Calculated properties

1. NiPtCuAl (Pmmm, no. 47): PBEsol+DMFT largest persistent d-electron local moment in the paramagnet 0.054 μ_B, largest instantaneous d-shell magnetic moment 0.972 μ_B, mass enhancement factor 1.233
2. Y₃PtNi₂ (P4/mmm, no. 123): PBEsol+DMFT largest persistent d-electron local moment in the paramagnet 0.068 μ_B, largest instantaneous d-shell magnetic moment 1.007 μ_B, mass enhancement factor 1.151
3. nisbite (nickel diantimonide): PBEsol+DMFT largest persistent d-electron local moment in the paramagnet 0.035 μ_B, largest instantaneous d-shell magnetic moment 0.978 μ_B, mass enhancement factor 1.105
4. TaRuCu₄ (F4̄3m, no. 216): PBEsol+DMFT largest persistent d-electron local moment in the paramagnet 0.107 μ_B, largest instantaneous d-shell magnetic moment 1.493 μ_B, mass enhancement factor 1.042